First-principles data

Within r2SCAN meta-GGA, IrNaCs$_{2}$F$_{6}$ in #166 is found to have an average electron effective mass of 9.70 m_e.